DFT results

At the r2SCAN+SOC level, LiRuP2O6 (R3) shows a highest spin moment of any atom of 0.781 Bohr magnetons and a largest absolute orbital contribution to an atom's magnetic moment of 0.005 Bohr magnetons.

At the PBE0 level, Na2MnSnS4 (I-4) (+2% biaxial strain in the (001) plane) shows a highest spin moment of any atom of 4.469 Bohr magnetons.

At the PBEsol+U level, Rb2CrF5 (P4/mmm) (+1.5% biaxial strain in the (001) plane) shows a highest spin moment of any atom of 2.923 Bohr magnetons.

According to PBEsol, CrAg5 (Cmmm) (remark: doubtful) has a highest spin moment of any atom of 3.869 Bohr magnetons.

At the mBEEF level, La2CoNiO6 (R-3) (+3.6% shear strain between [11-20] and [1-100]) shows a highest spin moment of any atom of 1.493 Bohr magnetons.

According to optB86b-vdW+U, orthorhombic copper germanate (Pmma) (+1% biaxial strain in the (001) plane) (remark: not the ground state) has a highest spin moment of any atom of 0.762 Bohr magnetons.

At the r2SCAN level, WRu (Pm-3m) (on the lattice of TiRu) (remark: doubtful) shows a highest spin moment of any atom of 0.695 Bohr magnetons.

According to r2SCAN, MnGa2SO3 (P1) (remark: not the ground state; doubtful: two programs disagree under PBEsol) has a highest spin moment of any atom of 4.218 Bohr magnetons.